[DFT-LDA] La2NiSnO6 (space group P4/mmm) (remark: doubtful: it includes the strain energy of another functional's geometry): heat of formation = -2.5 eV per atom
[vdW-DF-cx] PbGeO2 (space group P4/nmm): heat of formation = -1.1 eV per atom
[SevenNet-l3i5 (machine-learned potential)] lithium manganese phosphate (space group P-421m) (remark: not the ground state): configurational energy (I-4 ordering taken as zero) = 32.36 meV per atom
[DFT (r2SCAN)] LuMn6O12V (space group C2/m): theoretical band gap on the k-point mesh, which may exceed the true gap (0 if below 0.1 eV) = 0.00 eV
[DFT (PBE)] indium phosphide (space group R-3m): heat of formation = -0.1 eV per atom [observed: InP (F-43m): formation enthalpy = -22 kcal/mol]
[DFT-LDA] CoAgO4 (space group Amm2): average DOS within approximately ±0.2 eV of the Fermi level = 0.685 states/eV per atom
[vdW-DF-cx] MnPtSb (space group F-43m): average DOS within approximately ±0.2 eV of the Fermi level = 0.286 states/eV per atom, avg. Fermi velocity vF = 7.389 10⁵ m/s, spin polarization near the Fermi level = 71.16 %, largest local magnetic moment (spin contribution) = 3.876 μ_B [observed: ordered moment = 4.02 μB (half-Heusler, for Mn, spin moment only, XMCD sum rules)]
[DFT-LDA] Se (space group Pm-3m), at 1 GPa (remark: doubtful: it includes the strain energy of another functional's geometry): enthalpy difference with respect to the C2/m structure = -13.21 meV per atom
[DFT (PBEsol)] Ge2N8Si3Sn (space group Pm), under 10 GPa: V/N = 11 Å3/atom
[DFT (PBE)] S3Se2Sn5 (space group Imm2): V/N = 26 Å3/atom
[DFT (PBE)] silver indium oxide (space group Pmc21), in the AgBiO2 lattice: avg. NN distance rNN = 2.275 Å, ⟨d⟩ from the In site to its 4 NNs = 2.284 Å
[rev-vdW-DF2] Au2CuInSn4 (space group P2/m): average DOS within approximately ±0.2 eV of the Fermi level = 0.428 states/eV per atom